DFT results

Calculations on NF3 adsorbed at the bare (-111) face of monoclinic ZrO2 (0.75 intact molecules per nm²) with HSE06-D3//r2SCAN+rVV10 (remark: not checked against measurements; at best metastable, as a reacted form is lower in r2SCAN+rVV10) yield an adsorption energy (negative if bound) of -0.38 eV.